{"formula": "InP", "sg": "F-43m, #216", "case": "boron on an indium site at a coherent twin boundary (CTB) on (111), a rotation twin, charge 0", "xc": "r2SCAN (VASP)", "remark": "not checked against measurements; a relaxation didn't converge; no larger than its uncertainty", "change in the fault energy per 1% of sites (of the In sites, estimated for a dilute random solution) [mJ/m²]": 0.1}
{"formula": "Os", "sg": "P63/mmc", "case": "Cu on Os's site at the I2 stacking fault on (0001)", "xc": "r2SCAN meta-GGA", "remark": "this method missed its lab check; the reference site may not be converged", "change in fault energy per 1% of sites, estimated for a dilute random solid solution [mJ/m²]": -25.6}